Computed values

[r²SCAN] In₇GaAs₄Bi₄ in Pm, monoclinic, uniaxially strained by -0.5% along [010]: longest center-to-vertex distance in the Bi coordination polyhedron = 2.930 Å, average transverse strain = 0.145 %
[PBEsol] bismuth telluride (Bi₂Te₃) in Fdd2, orthorhombic, (100) in-plane biaxial strain of +1%: longest center-to-vertex distance in the Bi coordination polyhedron = 3.318 Å, relative change in the (100) interplanar spacing = -0.872 %
[PBEsol] bismuth (Bi) in Pnma, orthorhombic, pressurized to 2 GPa: longest center-to-vertex distance in the Bi coordination polyhedron = 3.237 Å, volume change = -5.592 %